crystal  symmetry  case  functional  directionally averaged lattice contribution to the thermal conductivity at 300 K (MLFF + BTE) [W/mK]  largest principal value of the lattice thermal conductivity tensor at 300 K (machine learning interatomic potential, phonon BTE) [W/mK]  smallest eigenvalue of κ_lat (ML potential, phonon BTE, T = 300 K) [W/mK]  κ_L,max/κ_L,min at 300 K (MLIP, BTE)  MLIP-BTE average κ_lat at 300 K with no isotope scattering [W/mK]  average phonon linewidth-to-frequency ratio at 300 K from the Boltzmann transport equation with a machine-learned interatomic potential [%]
LiThBiO  P4/nmm  temperature: 300  Boltzmann equation in PET-MAD, on a structure that the potential relaxed and DFT didn't  5.19  6.63  2.30  2.89  5.29  1.5
orthorhombic K2AuInP2  Ibam  temperature: 300  Boltzmann equation in PET-MAD, on a structure that the potential relaxed and DFT didn't  0.62  0.75  0.55  1.35  0.62  5.9